[r²SCAN] PbBiO₂I (Cmcm): shear modulus G = 24 GPa, Young's modulus = 62 GPa
[r²SCAN] Ni₂ZnB (C2/m): enthalpy of formation = -0.28 eV/atom
[HSE06] Sr₃GeO₅ (P4/ncc): enthalpy of formation = -2.62 eV/atom
[optB86b-vdW] CaGa₂ (P6₃/mmc): total magnetic moment per atom = 0.00 μ_B/atom
[r²SCAN] AlTaO₄(001) surface (C2/m): specific surface energy = 0.94 J/m2
[HSE06] Tl4Si5O12 (C2/c): computed bandgap = 4.14 eV
[Meep, on r2SCAN] HoFe₂B₂ (I4/mmm): WGP extinction ratio at 365 nm = 28.1 dB, wire-grid polarizer transmittance at 365 nm = 65 %
[r²SCAN] Sc₂GaSi (P2₁/m): total magnetic moment per atom = 0.00 μ_B/atom
[r²SCAN] KSnAs (P6₃mc), carriers: holes, per-atom: 0.1: superconducting T_c at 0.1 holes/atom (r2SCAN) = 1.2 K, r2SCAN-based critical temperature for superconductivity in anisotropic theory under p-type doping of 0.1 holes per atom = 1.3 K, λ (r2SCAN, 0.1 holes/atom) = 0.52, Allen–Dynes log-average phonon frequency (0.1 holes/atom, r2SCAN) = 8.1 meV
[r²SCAN] SrLa₂Te₄(213) surface (I4̄2d): specific surface energy = 0.53 J/m2
[r2SCAN+rVV10] Sc₃BO₆ (Pnma): pressure coefficient of the mean refractive index = 0.46 10⁻³ per GPa, maximum stress-optic coefficient = 4.96 per TPa, largest longitudinal-mode acousto-optic figure of merit = 0.26 10⁻¹⁵ s³/kg, maximum Brillouin figure of merit n⁷p²/(ρv) = 37.5 10⁻⁹ m² s/kg
[r²SCAN] Y2PdSb2 (R3m): average volume per atom = 26.6 A^3/atom
[Boltzmann equation in r2SCAN] BaMo2O4(PO4)2 (P21/c): fraction of the phonon thermal conductivity carried by interband tunneling at 300 K (r2SCAN BTE) = 13.73 %, κ_L anisotropy (max/min) at 300 K from the r²SCAN phonon BTE = 1.95, 300 K lattice thermal conductivity (LTC) in the lowest-κ direction from r2SCAN Boltzmann transport calculations = 1.66 W/m-K, mean relative phonon linewidth at 300 K (BTE, r2SCAN) = 1.93 %, average κ_L (r2SCAN, 300 K) = 2.24 W/m-K
[r²SCAN] Cr₅B₆ (Cmmm): maximum local magnetic moment = 1.48 μB, saturation magnetization = 0.00 T, abs((N_↑ − N_↓)/(N_↑ + N_↓)) at E_F = 0.00 %, energy change from FM to the most stable non-FM ordering = -16 meV per magnetic atom
[r2SCAN+DMFT at 600 K with a fixed double counting] Mn6Fe7 (R-3m): relative change in resistivity for a tenfold reduction in the assumed scattering rate = 4 %, DMFT power factor in the paramagnetic state at 600 K = 0.4 μW/(cm K²), electronic thermal conductivity κ_e in the paramagnetic state at 600 K from DMFT = 12.6 W/m-K
[r2SCAN, with independent particles] CaNi₂Ge₂ (I4/mmm): extinction coefficient κ of the film at a wavelength of 193 nm = 1.77, Re(ñ) of the film at 193 nm = 1.73, thickness needed to block 193 nm light to OD 3 = 61 nm
[the Wannier-Mott model (on r2SCAN's masses and permittivity)] Nd(OH)2F (P21/m): exciton binding energy in the hydrogenic Wannier model = 0.752 eV, a_exc (Wannier-Mott) = 3.3 Å
[r²SCAN] TmMoO₄Cl (C2/m): calculated density = 5.20 g/cm^3, E_compound − E_competing phases = -26 meV/atom
[r2SCAN, with independent particles] Ba₃InO (Pm3̄m): extinction coefficient κ of the film at a wavelength of 193 nm = 0.79, Re(ñ) of the film at 193 nm = 1.02
[r²SCAN] Sc₂Pt (Pnma): total magnetic moment per atom = 0.00 μ_B/atom
[r2SCAN+rVV10] CaMg₅Bi₄ (P3̄m1): total magnetic moment per atom = 0.00 μ_B/atom
[Boltzmann equation in the hybrid HSE06] Y₃GaTe₂ (Immm) (remark: without scattering by electrons; metallic, and in good metals electrons carry most of the heat; the lattice part leaves out scattering by electrons, so may be too high): maximum-to-minimum directional phonon thermal conductivity ratio at 300 K from HSE06 = 1.29, smallest principal value of the lattice thermal conductivity tensor at 300 K (HSE06) = 11.94 W/m-K, orientationally averaged κ_ph at T = 300 K from the BTE with HSE06 force constants = 13.28 W/m-K
[r2SCAN+rVV10, with independent particles] Pt₇Cu₅ (Pmm2): extinction coefficient κ of the film at a wavelength of 365 nm = 2.83, Re(ñ) of the film at 365 nm = 1.64
[r2SCAN, from the Fermi surface] Bi₃O₅ (C2/m): mean plasma energy ħω_p = 2.29 eV